{"compound": "CaNi4S6O2", "space_group": "R-3m, rhombohedral", "method": "DFT-PBEsol", "remark": "doubtful: the cell and its end members may not have kept one structure", "mixing enthalpy with respect to R-3m CaNi4O8 and R-3m CaNi4S8 [meV/atom]": 129.3}
{"compound": "ZrNiAgAl", "space_group": "P-3m1", "method": "hybrid DFT (HSE06)", "c33 [GPa]": 227.2, "c44 [GPa]": 59.96, "Poisson's ratio (Hill)": 0.295, "longitudinal sound velocity vl (polycrystalline) [km/s]": 5.509, "transverse wave speed cT in a polycrystalline solid [km/s]": 2.973, "ΘD (elastic) [K]": 388.0}
{"compound": "YZn2Al2", "space_group": "I4/mmm, tetragonal", "method": "DFT (r2SCAN)", "phonon-limited basal-plane resistivity at room temperature [μΩ·cm]": 10.15, "phonon-limited electrical resistivity ρc at room temperature [μΩ·cm]": 19.82, "dimensionless electron–phonon coupling λel-ph": 0.251, "mean free path of electrons at room temperature [nm]": 15.84}
{"compound": "AgNi2Si", "space_group": "I4/mcm, tetragonal", "method": "SCAN", "DOS within ~0.4 eV of EF [states/eV per atom]": 0.463}
{"compound": "BaZr2As2", "space_group": "I4/mmm, tetragonal", "method": "PET-MAD-S 1.6 (machine-learned potential)", "bulk modulus [GPa]": 54}
{"compound": "β-cristobalite silica", "space_group": "I-42d, tetragonal", "method": "PET-OMat-S (machine-learned potential)", "total-energy difference E − E_P3121 [meV/atom]": -9.55}
{"compound": "silver nitrate", "space_group": "R-3c, rhombohedral", "method": "DFT-PBEsol", "lowest ω_opt(Γ) (< 0 if imaginary) [1/cm]": -1040}
{"compound": "aluminum arsenide", "space_group": "P4_2/mnm, tetragonal", "experiment": "AlAs (zincblende, F-43m): density 3.7 g/cm³ (298 K)", "method": "DFT (r2SCAN)", "lattice parameter along the a axis [Å]": 6.891, "unit-cell parameter c [Å]": 4.034, "volumetric mass density [g/cc]": 3.534, "average nearest-neighbour interatomic distance [Å]": 2.441, "shortest As–neighbor distance in the first coordination shell [Å]": 2.441, "distance from As to its farthest first-shell neighbor [Å]": 2.476}
{"compound": "CdSnBr6", "space_group": "R-3, rhombohedral", "method": "DFT (r2SCAN)", "reciprocal of the direction-averaged inverse hole effective mass [m₀]": 0.855}
{"compound": "ordered ScTe0.5S0.5", "space_group": "R-3m, rhombohedral", "method": "DFT-PBEsol", "c13 [GPa]": 60.55, "c33 [GPa]": 151.6, "c44 [GPa]": 65.87, "polarization-averaged intraband plasma energy [eV]": 2.293, "in-plane Drude plasma frequency [eV]": 2.701, "direction-averaged ρλ [10⁻¹⁶ Ω m²]": 33.72}
{"compound": "InGa5N5As", "space_group": "P3m1, trigonal", "method": "PET-OMat-S+D3(BJ) (machine-learned potential)", "G_Hill [GPa]": 62.49, "Hill-averaged Young's modulus [GPa]": 161.6, "c11 [GPa]": 216.2, "c12 [GPa]": 84.74, "c13 [GPa]": 73.84, "c33 [GPa]": 279.4}
{"compound": "SrCaCdAsSb", "space_group": "Cmc21", "method": "DFT-PBEsol", "bulk modulus [GPa]": 41}
{"compound": "Zn2Cd2SeS2Te", "space_group": "Cm, monoclinic", "method": "r2SCAN+D3(BJ)-ATM", "volume [Å^3/atom]": 25}
{"compound": "NaCaBi", "space_group": "F-43m, cubic", "method": "DFT (LDA)", "volume [Å^3/atom]": 33}
{"compound": "Ag3Al2GaSe6", "space_group": "C2, monoclinic", "method": "DFT (LDA)", "formation energy [eV atom⁻¹]": -0.5}
{"compound": "Mg5Se3Te2", "space_group": "R3m", "method": "hybrid DFT (HSE06)", "calculated bandgap energy [eV]": 2.5}